First-principles data

compound  case  functional  remark  result
organosilicate glass (SiCOH) with one methyl group to each Si (modelled as Si22C22O33H66)  reaction Si-CH3 + H2 → Si-H + CH4 of one molecule with one Si-CH3 bond, at one 1.85 Å bond picked for a low transition state, with the attacked Si bonded to 2 O and 2 C, and the leaving C to 3 H and 1 Si at angles of 111°, 111° and 113° to the bond, with the molecule beside it, before it reacts  r2SCAN+rVV10  the glass is a bond-switching model  net atomic charge on the attacked Si (Bader) 3.04 e; q_Bader(leaving C) -0.76 e; q_Bader(attacking H of the molecule) 0.00 e; AIM charge on the hydrogen atom being transferred 0.00 e
amorphous SiO2 after drying, with 1.4 free OH/nm² and exposed, strained Si centers  C atom (in C9H24N3Zr; bonded to 3 H and N; C-N 1.45 Å) of reacted Zr(NEtMe)4 (split into C9H24N3Zr (on O and Si) and C3H8N (on Si)), 0.69 nm⁻² coverage  r2SCAN ΔSCF on r2SCAN+rVV10 geometries  its lab check passed, but had no case like this; one small patch, and a learned potential made the glass; the surface is metastable, as it has a lower form; other products may be lower  C 1s core-level binding energy (CLBE, from the surface's pre-adsorption vacuum level, aligned to one measured peak) 290.07 eV
gaseous CF3OH⁺  doublet, cation of: trifluoromethanol  ωB97X-D3(BJ)  -  shortest carbon–fluorine bond length 1.270 Å; largest bond distance r(C–F) 1.283 Å; C–O interatomic distance 1.642 Å; O–H interatomic distance 0.998 Å
a-GaZnO (Ga:Zn = 1:5)  O atom (bonded to 4 Zn at 1.95 to 2.04 Å), pristine, quenched model 2  r2SCAN meta-GGA  such values missed their lab check; a learned potential made the glass  ¹⁷O quadrupole coupling C_Q (eQV_zz/h) 2.76 MHz; quadrupolar asymmetry 0.36